Calculated properties

* RhH(PF3)3 + HI → RhH2I(PF3)3 (gas phase, oxidative addition): ωB97X-D3(BJ) Rh Hirshfeld charge (first reactant) -0.06 e, internuclear distance of the reacting I–H bond in the second reactant 1.61 Å, MBO of the reacting I–H bond in reactant 2 0.99, Hirshfeld charge at the I center of the second reactant -0.06 e
* HfO2, recoil event initiated on the oxygen sublattice, 192-atom baddeleyite supercell (monoclinic, a < b < c, β = 99°) at 0 K, recoiling atom bonded to 3 Hf, launched along [-0.48 0.21 1] 46° away from a bonded-neighbour direction, passing the O atom 2.5 Å ahead at 1.1 Å, one trajectory, recoil energy 88.7 eV: r2SCAN molecular dynamics (remark: the pseudopotentials are a few % off in the closest collision) E_kin of the PKA at 2.41 fs 83.02 eV, E_kin of the PKA at 3.82 fs 76.31 eV, E_kin of the PKA at 5.65 fs 72.86 eV, E_kin of the PKA at 8.3 fs 60.16 eV, E_kin of the PKA at 12.55 fs 42.72 eV, E_kin of the PKA at 18.33 fs 52.88 eV